DFT results

CaPdAs$_2$O$_6$ in R3
functional: DFT (PBEsol)
remark: doubtful: the cell may not be fully relaxed
⟨d$_{NN}$⟩ (As site, 6-fold coordination): 2.441 Å